We ran LAK on r2SCAN geometries on an O atom (bonded to 2 In and 1 Ga; 3.34 Å from the defect) at interstitial H (charge -1; as a hydroxyl; nearest metals Ga at 2.4 Å, Zn at 2.5 Å, Ga at 2.7 Å, In at 2.9 Å and Zn at 3.0 Å) in low-density amorphous InGaZnO$_4$ (5.53 g/cm³) (remark: such values missed their lab check; a learned potential made the glass; metals trap two of the electrons, and in HSE06 such forms are almost never as stable as charge +1; includes a lasting rearrangement of the glass) and found that its C_Q (e²qQ/h) of ¹⁷O is 4.26 MHz.
When one tin atom on free-standing monolayer 1H-MoSe$_2$ with one molybdenum vacancy is calculated with HSE06+rVV10 on r2SCAN+rVV10 geometries (remark: the same calculation in r2SCAN+rVV10 missed its lab check), the −ΔE$_{ads}$ at the most stable site, relative to the free atom is 5.99 eV, the ΔE$_{TS}$ for atom permeation, referenced to the gas-phase atom is -3.72 eV, the lowest-energy-site energy with respect to an adatom on the pristine monolayer is -4.87 eV and the saddle-point energy for permeation through the sheet, relative to an adatom on the pristine sheet is -2.61 eV.
We ran rev-vdW-DF2 on the sublimation 1/2 Ta2(OiPr)8(OMe)2(s) → TaC13H31O5(g) (molecular crystal, space group P-1, 1 formula unit per primitive cell) (remark: this method missed its lab check on differences between like compounds; probably too high, as the crystal has no thermal expansion or disorder; a very soft mode may overstate the entropy and pressure) and found that its ΔS$_{subl}$ (T = 298 K, P = 1 bar) is 302 J/(mol K).
When Mg on Mo's site in 2H-MoS2 (P63/mmc) is calculated with hybrid DFT (HSE06), the minimum Mg–S interatomic distance in charge state 0 is 2.47 angstrom, the Mg displacement from the ideal lattice site, charge state 0 is 0.01 angstrom, the minimum Mg–S interatomic distance in charge state -1 is 2.47 angstrom, the Mg displacement from the ideal lattice site, charge state -1 is 0.02 angstrom, the minimum Mg–S interatomic distance in charge state -2 is 2.47 angstrom and the Mg displacement from the ideal lattice site, charge state -2 is 0.02 angstrom.
When F bound to the Ta vacancy in TaC (Fm$\bar{3}$m) (F next to 5 Ta and 7 C, host C displaced off the lattice sites, including the vacancy's formation, F taken from F2 gas, removed Ta referred to the pure element) is calculated with r2SCAN+rVV10 on rescaled r2SCAN geometries (remark: not checked against measurements), the solution energy without ZPE correction is 3.20 eV and the zero-point-corrected dissolution energy (zero-point term from r²SCAN) is 3.21 eV.
When the reaction RuCpEt(CO)2 → C9H9O2Ru* + H* (by C-H scission; RuCpEt(CO)2 = dicarbonyl(cyclopentadienyl)(ethyl)ruthenium) on bare Ru(0001) (1.01 nm² cell, gas at 10 Pa) is calculated with transition-state theory on optB88-vdW//r2SCAN+rVV10 (remark: r2SCAN+rVV10 missed its lab check on sticking probabilities; a lower path may exist; with estimated vibrations), the log10 of the net rate per site in s⁻¹ at 150 °C, ignoring competing reactions is 4.2, the log10 of the net rate per site in s⁻¹ at 250 °C, ignoring competing reactions is 4.2, the log10 of the net rate per site in s⁻¹ at 350 °C, ignoring competing reactions is 4.1 and the log10 of the net rate per site in s⁻¹ at 450 °C, ignoring competing reactions is 4.1.
When an oxygen–carbon defect pair (O$_{\mathrm{i}}$–C$_{\mathrm{Al}}$) in sapphire (Al$_2$O$_3$) (charge +1, C1 symmetry) is calculated with PBEsol at r2SCAN's lattice, the average distance between the defect C atom and 4 neighboring O atoms is 1.407 angstrom and the 2nd shortest d(O–C) at the defect is 1.405 angstrom.
When YRu$_2$P$_2$ (I4/mmm) (r2SCAN structure) is calculated with LAK + Boltzmann transport with a constant mean free path (remark: the same calculation in r2SCAN missed its lab check), the effective carrier density derived from the magnitude of the averaged Hall coefficient at 295 K is 1.48 ×10²² cm⁻³ and the 295 K Hall mobility per nm of MFP is 2.62 cm² V⁻¹ s⁻¹.
When interstitial F in Ag (Fm-3m) (most stable site, F next to 6 Ag, F taken from HF with release of H2) is calculated with r2SCAN+rVV10 on rescaled r2SCAN geometries (remark: not checked against measurements), the solution energy without ZPE correction is 1.56 eV and the zero-point-corrected dissolution energy (zero-point term from r²SCAN) is 1.49 eV.
We ran LAK on r2SCAN geometries on an O atom (bonded to 1 In, 1 Ga and 2 Zn; to 1 In, 1 Ga and 1 Zn without the defect; 3.72 Å from the defect) at an O vacancy holding two H (charge 0; as two H on metals; the missing O was bonded to 2 In and 2 Zn; nearest metals Zn at 2.1 Å, Zn at 2.2 Å, In at 2.2 Å, In at 2.5 Å and Zn at 3.5 Å) in amorphous indium gallium zinc oxide with an atomic ratio of In:Ga:Zn = 1:1:2 (remark: such values missed their lab check; a learned potential made the glass) and found that its C_Q (e²qQ/h) of ¹⁷O is 1.19 MHz.
When an In atom (bonded to 5 O; 3.86 Å from the defect) at an O vacancy (charge 0; the missing O was bonded to 1 In and 2 Ga; nearest metals Ga at 1.6 Å, Ga at 1.8 Å, In at 2.2 Å, Ga at 3.2 Å and Ga at 3.5 Å) in a-In-Ga-O (cation ratio In:Ga = 1:2) is calculated with DFT (r2SCAN) (remark: not checked against measurements; a learned potential made the glass; with the core hole its sign may differ), the initial-state ΔBE(In 1s) vs. the In mean in the defect-free film is -0.24 eV and the initial-state chemical shift of the In 1s XPS binding energy from the same atom's defect-free value is 0.18 eV.
We ran CCSD(T)//ωB97X-D3(BJ) on the metathesis reaction TiBr$_4$ + AlH(CH$_3$)$_2$ → TiHBr$_3$ + Al(CH$_3$)$_2$Br in the gas phase (remark: not checked against measurements) and found that its enthalpy of reaction at 298 K is 7.2 kJ/mol.
When the Co(NH$_2$) + F channel of gas-phase CoF(NH$_2$) dissociation is calculated with CCSD(T)//ωB97X-D3(BJ) (remark: not checked against measurements), the D_0 is 5.57 eV.
When the gas-phase reaction GeH2(CO) → GeH2 + CO is calculated with PBE0-D3(BJ) (remark: not checked against measurements), the bond dissociation enthalpy (BDE) at 298 K is 93.3 kJ/mol and the entropy change of the reaction at 298 K and 1 bar is 130 J/(mol K).
We ran rev-vdW-DF2 on Co(acac)2 adsorbed on Si-terminated CoSi2(111) precovered with 16.1 Si per nm² (1.49 nm² cell, acac: acetylacetonate) and found that its minimum bond length from adsorbed-species cobalt to surface silicon is 2.28 angstrom, its minimum bond length from adsorbed-species oxygen to surface silicon is 1.66 angstrom, its maximum Co-C bond length within the adsorbate is 2.23 angstrom, its r$_{max}$(C–C), adsorbate-internal bonds is 1.51 angstrom, its maximum Co-O bond length within the adsorbate is 2.02 angstrom and its maximum C-O bond length within the adsorbate is 1.42 angstrom.
We ran ωB97M-V//ωB97X-D3(BJ) on gaseous W(CO)(N2) (name: carbonyl(dinitrogen)tungsten) (remark: not checked against measurements; spin-contaminated) and found that its vertical detachment energy of the anion is 1.49 eV.